Within DFT (LDA), Tl on the Al site in CaZn4Al2 (space group #139) (1 of 8 replaced) is found to have a N(E) within ~0.4 eV of E_F of 0.378 states/eV per atom. Within hybrid DFT (HSE06), the Sc3Ru2IrAl3(10-10) surface (space group #189) (d_slab = 5.9 Å) is found to have a N(E) within ~0.2 eV of E_F of 0.437 states/eV per atom. Ta2NbGa2 (space group #127) was studied in DFT (r2SCAN), where its unit-cell edge length a equals 6.873 Å, its unit-cell edge length c equals 3.501 Å, its ρ equals 11.93 g/cc, its mean NN distance equals 2.563 Å and its closest atom–atom distance equals 2.441 Å. Neutral interstitial Hg in ordered Mg0.25Hg0.75Se0.5Te0.5 (space group #35) (pure-element reservoirs, 32-atom supercell) was studied in PET-OMat-S (machine-learned potential), where its formation energy equals 1.27 eV.